hydroxyl-terminated α-Al2O3(0001) at a bridging OH coverage of 15.3 nm⁻², Al atom (in C4H10AlO2; bonded to 2 O, and to 3 O of the surface) of the adsorbed product of the step O-AlMe(OiPr)* + H2O2 → O-Al(OMe)(OiPr)* + H2O (earlier: AlMe2(OiPr) monomer binds at O-H and loses Me as CH4), surface coverage 0.73 nm⁻²
functional: HSE06 ΔSCF on r2SCAN+rVV10 geometries
remark: not checked against measurements; the product may have lower forms
Al 2p3/2 core-level binding energy shift ΔEB referenced to Al bonded to O and 2 C in the free Al(CH3)2(OiPr) molecule: -1.84 eV

pristine AlN(10-10), surface Al atom (bonded to 3 N, and to Cl of the adsorbate; 0.1 Å below the adsorbate-free surface's top heavy atom; one of 2 alike) beside intact adsorbed Si2Cl6, surface coverage 1.08 nm⁻²
functional: PBEsol ΔSCF on r2SCAN+rVV10 geometries
remark: its lab check passed, but had no case like this; at best metastable, as a reacted form is lower
Al 2p3/2 core-level shift with respect to the substrate line: 0.65 eV